Simulation summary

| crystal | space group | system | method | remark | result |
|---|---|---|---|---|---|
| Zr5Pb3P (zirconium lead phosphide) | P6_3/mcm, no. 193 | O(P) center, sublattice concentration 1/4 | r2SCAN | - | electronic density of states near the Fermi level (within about 0.4 eV) 0.514 states/eV per atom |
| Ta2MoGa | P4/mmm | - | r2SCAN | - | electronic density of states near the Fermi level (within about 0.4 eV) 0.529 states/eV per atom |
| intermetallic V3Cr | P4/mmm, no. 123 | Fe(Cr) center, sublattice concentration 1/8 | PBEsol | - | electronic density of states near the Fermi level (within about 0.4 eV) 1.277 states/eV per atom |
| intermetallic Mg5RhCu4 | P4/mmm, no. 123 | Li(Mg) center (site 2 of 3), sublattice concentration 1/20 | N12 | - | electronic density of states near the Fermi level (within about 0.4 eV) 0.312 states/eV per atom |
| intermetallic Y2Pt3AuAl4 | P-4m2, no. 115 | - | vdW-DF2 | - | electronic density of states near the Fermi level (within about 0.4 eV) 0.588 states/eV per atom |
| Hf2IrSi2 (hafnium iridium silicide) | C2/m, no. 12 | - | SOGGA | - | electronic density of states near the Fermi level (within about 0.4 eV) 0.359 states/eV per atom |
| NaFe2BiO6 (sodium iron bismuth oxide) | R3, no. 146 | V(Na) (q = 0) center, 40 atoms/cell | PBEsol | doubtful: the moment doesn't fit the electron count, so bands are partly filled on this k-mesh | electronic density of states near the Fermi level (within about 0.4 eV) 0.371 states/eV per atom; spin polarisation near the Fermi level -17.63 %; net magnetic moment of the simulation cell (spin only) 25.8 μ_B; maximum atom-resolved spin moment 2.537 μ_B |
| intermetallic TaMoFe4 | F-43m, no. 216 | - | PBEsol | - | electronic density of states near the Fermi level (within about 0.4 eV) 1.404 states/eV per atom; spin polarisation near the Fermi level 3.65 %; maximum atom-resolved spin moment 1.026 μ_B |